Simulation summary

Task: estimate the DFT (r2SCAN) result for CdCaO2 (Pnma) (remark: doubtful).
Answer: hole mass (harmonic mean over directions) 1.460 m_e

Q: What does DFT (r2SCAN) give for Zn2NaCsSb2 (P-3m1)?
A: The computed smallest direct gap is 0.985 eV.

Q: What does DFT (r2SCAN) give for Al3P2Sb (I-4m2) (uniaxial strain ε = +1% along [001])?
A: The lattice constant a is 4.021 Å, the lattice constant c is 17.28 Å, the density is 3.147 g/cm³, the mean distance to the nearest neighbour is 2.442 Å, the shortest distance from Al to its first shell of neighbours is 2.408 Å and the longest distance from Al to its first shell of neighbours is 2.610 Å.

Q: What does DFT (PBEsol) give for Pb4S2SeTe (P4mm)?
A: The energy of formation is -0.46 eV/atom.

Q: What does r²SCAN-L give for K2SeI4 (I4/mmm) (+3.38% shear strain between [001] and [110])?
A: The energy relative to the unstrained cell is 0.593 meV/atom and the shear stress is 0.129 GPa.

Task: estimate the hybrid DFT (HSE06) result for Pd3Nb2 (Immm) (uniaxial strain ε = -1.5% along [010]).
Answer: density of states within about 0.2 eV of the Fermi level 0.561 states/eV per atom, energy relative to the unstrained cell 1.666 meV/atom and uniaxial stress, positive in tension -2.427 GPa

Task: estimate the DFT (r2SCAN) result for ZrScN2 (P4/mmm) (uniaxial strain ε = -1% along [110]).
Answer: density of states within about 0.2 eV of the Fermi level 0.213 states/eV per atom, mean Fermi velocity 8.994 10⁵ m/s, energy relative to the unstrained cell 1.774 meV/atom and uniaxial stress, positive in tension -4.917 GPa

Task: estimate the EAM (force field) result for AlMo3 (Cmcm).
Answer: lowest optical phonon at the zone centre (negative if imaginary) 139.3 cm⁻¹